Calculated properties

| crystal | symmetry | functional | net magnetic moment [μB/atom] |
|---|---|---|---|
| hexagonal Cr2(NH3)6(NH2)3I3 | P6_3/mmc, hexagonal | r2SCAN+rVV10 | 0.00 |
| triclinic CsTl2PuI6 | P1, triclinic | r2SCAN+rVV10 | 0.00 |
| orthorhombic TiV5 | Cmmm, orthorhombic | r2SCAN | 0.00 |
| U3Au3Sn4 | I-43d | r2SCAN | 0.00 |